Calculated properties

[DD-PBE0 on HSE06 geometries] h-boron nitride (#194), N_B, at the measured lattice, charge +1, spin 1/2, about D3h symmetry, nucleus: N with 1 N at 1.38 Å and 2 B at 1.48 Å, 1.38 Å from the atom with the most spin, mean of 3 alike: isotropic ¹⁴N hyperfine coupling a = 1.45 MHz, axial ¹⁴N hyperfine coupling b (A∥ = a + 2b) = 6.89 MHz, quadrupole coupling eQVzz/h of ¹⁴N = 5.53 MHz, net spin on the atom (in its Voronoi cell) = 0.109 electrons
[PBEsol on HSE06 geometries] wurtzite aluminium nitride, H_i–Ga_Al center, charge 0, spin 1/2, about Cs symmetry, nucleus: N with 4 Al at 1.88 to 1.90 Å, 2.32 Å from the atom with the most spin (remark: this charge is never the stable one): isotropic ¹⁴N hyperfine coupling a = 7.30 MHz, axial ¹⁴N hyperfine coupling b (A∥ = a + 2b) = 3.05 MHz, quadrupole coupling eQVzz/h of ¹⁴N = -0.05 MHz, net spin on the atom (in its Voronoi cell) = 0.058 electrons
[DD-PBE0 on HSE06 geometries] disilicon dinitride oxide (#36), Mn_Si, charge +1, spin 1, about C1 symmetry, nucleus: N with 1 Mn at 1.75 Å and 2 Si at 1.75 to 1.77 Å, 1.75 Å from the atom with the most spin: isotropic ¹⁴N hyperfine coupling a = -6.28 MHz, axial ¹⁴N hyperfine coupling b (A∥ = a + 2b) = -1.69 MHz, quadrupole coupling eQVzz/h of ¹⁴N = 1.78 MHz, net spin on the atom (in its Voronoi cell) = -0.042 electrons
[PBEsol on HSE06 geometries] C-type yttrium(III) oxide, N_O–Ge_Y center, charge +3, spin 1/2, on the Y site with 6 O at a mean 2.28 Å, about C1 symmetry, nucleus: N with 1 O at 1.35 Å, 1 Ge at 1.90 Å and 1 Y at 3.13 Å, part of the defect and with the most spin: isotropic ¹⁴N hyperfine coupling a = 18.9 MHz, axial ¹⁴N hyperfine coupling b (A∥ = a + 2b) = 33.1 MHz, quadrupole coupling eQVzz/h of ¹⁴N = -3.84 MHz, net spin on the atom (in its Voronoi cell) = 0.662 electrons
[r2SCAN on HSE06 geometries] hexagonal gallium(III) nitride, Rh_i, charge +1, spin 1, about C3v symmetry, nucleus: N with 4 Ga at 1.94 to 1.95 Å, 5.52 Å from the atom with the most spin, mean of 3 alike (remark: in a test radical the isotropic part was over 25% off the all-electron value): isotropic ¹⁴N hyperfine coupling a = 1.54 MHz, axial ¹⁴N hyperfine coupling b (A∥ = a + 2b) = 0.21 MHz
[DD-PBE0 on HSE06 geometries] beta-Si3N4 (P63/m), Si on N's site next to Ti on Si's site, charge +3, spin 1, on the N site with 3 Si at a mean 1.74 Å, about Cs symmetry, nucleus: N with 3 Si at 1.74 to 1.78 Å and 1 Ti at 2.59 Å, 2.59 Å from the atom with the most spin, mean of 2 alike: isotropic ¹⁴N hyperfine coupling a = 2.32 MHz, axial ¹⁴N hyperfine coupling b (A∥ = a + 2b) = 0.39 MHz, quadrupole coupling eQVzz/h of ¹⁴N = -1.69 MHz, net spin on the atom (in its Voronoi cell) = 0.018 electrons